First-principles data

crystal	space group	case	method	remark	result
AuGeTe₄	-	film, in (100) orientation,, about 10 Å thick (on the ordered crystal's own axes), with Se for the outermost Te	HSEsol+SOC	-	work function 5.69 eV
Al₅As₃InP₃	P3m1, trigonal	-	DFT (r2SCAN)	-	unit-cell parameter a 3.702 Å; cell length c 18.03 Å
Ta3Nb2	I4/mmm	neutral Nb-on-Ta antisite (next to 8 Nb), 25-atom cell, Nb-rich	GAM	doubtful: it includes the strain energy of another functional's geometry	formation energy E_f -0.02 eV
CaNi₄Sb₂(100) slab	P4₂/mnm, tetragonal	11.3 Å film	rMS-RPBEl	-	work function 3.66 eV
RhTi₃(001) slab	Cmcm, orthorhombic	17.5 Å film	hybrid DFT (HSE06)	-	calculated band gap Eg 0.00 eV
RuRh2Pt	I4/mmm	-	r2SCAN+SOC	-	density of states N(E) averaged over approximately EF ± 0.2 eV 1.069 states/eV per atom; avg. Fermi velocity vF 4.528 10⁵ m/s
Y3Cu2Ga7	R-3m	-	DFT-LDA	-	density of states N(E) averaged over approximately EF ± 0.4 eV 0.352 states/eV per atom
AgAlGeO₄	I4̄, tetragonal	substitutional zinc on the aluminum site, 1 in 5	DFT (PBEsol)	-	total spin magnetic moment of the cell 1 μB; largest local magnetic moment (spin contribution) 0.109 μB
H₂O₆P₂Zr	-	substitutional fluorine on the oxygen site in a sheet, 1 in 18	DFT-LDA	doubtful: the moment doesn't fit the electron count, so bands are partly filled on this k-mesh	total spin magnetic moment of the cell 0.892 μB; largest local magnetic moment (spin contribution) 0.445 μB
Sr2Au	I4/mcm	neutral Au vacancy, 24-atom cell	DFT (r2SCAN)	-	avg. 1NN radial relaxation around the defect (+ outward, − inward) 0.040 Å; greatest distance moved by any host atom 0.076 Å
ordered HfS₁.₅Se₀.₅	Pm, monoclinic	ultrathin sheet, 3 layers	HSE06+D3	-	cleavage energy 0.25 J m⁻²
C₄HfZr₄	I4/m, tetragonal	-	hybrid DFT (HSE06)	doubtful: it includes the strain energy of another functional's geometry	ΔHf -0.96 eV per atom